DFT results

compound, space group, case, theory, result
Sc5GeS5, #12, -, PBEsol, volume 19.1 Å³/atom
NiSr2O3Cl(1 0 0) surface, #129, t_film = 7.6 Å, r2SCAN, ionization energy 4.93 eV
Al4PdIr3La2, #115, "Cd atom occupying a Pd lattice site (Cd_Pd), 1 out of 4", HSE06, substitution energy 2.44 eV
Sn2SiGeS4Se4, #2, -, rev-vdW-DF2, energy of formation -0.34 eV/atom